The etch step NF3(g) → F (on 1 Ir) + NF2 (on 1 Ir) (NF3 breaking its N-F bond) on clean Ir(111) surface (surface unit cell of 1.02 nm²) was studied in r2SCAN+rVV10 (remark: not checked against measurements), where its adsorption energy before reaction (negative if bound) equals -0.49 eV and its reaction energy (from the separated reactants to the product) equals -2.14 eV. Lu2NiSn6 [Cmmm] (r2SCAN structure, axes a < c < b) was studied in HSE06, where its product ρλ of resistivity and mean free path (constant mean free path, along a) equals 13.2 ×10⁻¹⁶ Ω m², its product ρλ of resistivity and mean free path (constant mean free path, along b) equals 40.5 ×10⁻¹⁶ Ω m², its product ρλ of resistivity and mean free path (constant mean free path, along c) equals 16.7 ×10⁻¹⁶ Ω m² and its product ρλ of resistivity and mean free path (constant mean free path, from the conductivity's mean over directions) equals 18.7 ×10⁻¹⁶ Ω m². Within r2SCAN + T-matrix and Boltzmann transport, a Sn substitutional on Hf (Sn(Hf)) in baddeleyite-type HfO2 (1 × 10²⁰ defects per cm³ in the -2 charge state, phonon-carrier scattering not included, axes chosen so that a < b < c) (remark: this method missed its lab check on dopants that give free carriers; the defect's scattering is probably a little low; the host's anharmonic force constants fit less well than usual) is found to have a lattice thermal conductivity at 300 K (along a) of 11.0 W/(m K), a lattice thermal conductivity at 300 K (along b) of 12.2 W/(m K) and a lattice thermal conductivity at 300 K (perpendicular to a and b) of 9.27 W/(m K). Within PBE0-D3(BJ)//ωB97X-D3(BJ), the gas-phase dissociative ionization e⁻ + EtNH2 → CH2NH2 + CH3⁺ + 2 e⁻ (parent molecule: ethylamine) is found to have a thermochemical threshold energy at 0 K of 13.36 eV. the splitting of surface-bound MoO2Br into surface-bound MoO2 and one bromine adatom on the (001) face of beta-Mo2N terminated by molybdenum and nitrogen was studied in harmonic transition-state theory on rev-vdW-DF2 (remark: this method missed its lab check on barriers; the barrier may be too low, as DFT didn't follow the whole path), where its log10 of the forward rate constant in s⁻¹ (200 °C) equals 6.5, its log10 of the forward rate constant in s⁻¹ (300 °C) equals 7.6, its log10 of the forward rate constant in s⁻¹ (400 °C) equals 8.4 and its log10 of the backward rate constant in s⁻¹ (300 °C, per site at unit coverages) equals 2.0. A Pt substitutional on Si (Pt(Si)) in 4H-CSi (4H, hexagonal Si site, charge state +2) was studied in PBEsol (remark: from a small supercell, whose images affect the defect strongly), where its on-site force constant of Pt (in any direction) equals 19.5 eV/Å². Within harmonic transition-state theory on r2SCAN+rVV10//rev-vdW-DF2, the reaction tmm* → CH2C(CH)CH2* + H* on Mo(111) (tmm: trimethylenemethane) (remark: the same calculation in rev-vdW-DF2 missed its lab check on barriers) is found to have a log10 of the forward rate constant in s⁻¹ (200 °C) of 4.4, a log10 of the forward rate constant in s⁻¹ (300 °C) of 5.9, a log10 of the forward rate constant in s⁻¹ (400 °C) of 6.9 and a log10 of the backward rate constant in s⁻¹ (300 °C, per site at unit coverages) of 4.7. A recoiling Si atom in GeSi [F-43m] (22.6 eV transferred to an atom coordinated to 4 Ge, single event, 144 atoms per cell, 0 K, initial momentum along [1 1 0.17], 28° off the direction to a bonded atom, Si lying 3.9 Å downrange at a lateral offset of 0.5 Å) was studied in r2SCAN (remark: not checked against measurements), where its potential energy over the perfect crystal's (at the trajectory's highest frame) equals 17.65 eV. Within r2SCAN, Ta [Im-3m] (under a constant hydrostatic pressure of 4 GPa, in tension along [111], other stresses relaxed, stress and strain counted from the hydrostatic state) (remark: the structure may change to another form before the highest stress; past the first instability in r2SCAN) is found to have a true tensile stress (at 22.5% tensile strain) of 25.7 GPa, a true tensile stress (at 25% tensile strain) of 27.7 GPa, a true tensile stress (at 27.5% tensile strain) of 29.5 GPa, a true tensile stress (at 30% tensile strain) of 30.9 GPa, a true tensile stress (at 32.5% tensile strain) of 31.9 GPa and a true tensile stress (at 35% tensile strain) of 32.5 GPa. Within DD-r2SCAN, a Cu substitutional on Ga (Cu(Ga)) in CuAu-I ordered As2GaIn [P-4m2] (chemically ordered alloy, most stable configuration at every charge state) (remark: not checked against measurements) is found to have a lowest principal value of the elastic dipole (positive if it expands the crystal) (charge -1, Fermi level at the valence band top) of -3.6 eV, a middle principal value of the elastic dipole (positive if it expands the crystal) (charge -1, Fermi level at the valence band top) of -1.8 eV and a highest principal value of the elastic dipole (positive if it expands the crystal) (charge -1, Fermi level at the valence band top) of -1.8 eV. Within PBEsol + SOC + Landauer transport, the bcc Mo(110) / bcc W(110) junction (ordered bottom → top, strained ≤0.3%, close-packed directions in parallel) (remark: the same calculation in r2SCAN missed its lab check; an idealized interface) is found to have a specific resistance of 0.365 fΩ m², a mean electron reflection probability (incident from the lower Mo) of 42.2 %, a mean electron reflection probability (incident from the upper W) of 8.06 % and a Landauer conductance per area of 0.6889 ×10¹⁵ S/m². A Cl substitutional on O (Cl(O)) in m-O2Zr (charge +2, spin 1/2, on the O site with 3 Zr at a mean 2.09 Å, about C1 symmetry, nucleus: Zr with 7 O at 2.05 to 2.31 Å, 2.15 Å from the atom with the most spin) was studied in PBEsol on HSE06 geometries (remark: this charge is never the stable one), where its quadrupole coupling eQVzz/h of ⁹¹Zr equals -19.1 MHz and its net spin on the atom (in its Voronoi cell) equals -0.010 electrons.